When Cs2K2NiO4 (space group Cm) is calculated with LDA (remark: doubtful: it includes the strain energy of another functional's geometry), the enthalpy of mixing ΔH_mix from the C2/m end members Cs4NiO4 and K4NiO4 is 27.02 meV atom⁻¹.